DFT results

Ag2 Pd1 Sn4 (C2/m)
functional: r2SCAN meta-GGA
bulk modulus: 73 GPa

CsVCl6 (C2/m)
functional: SevenNet-0 (machine-learned potential)
bulk modulus: 10 GPa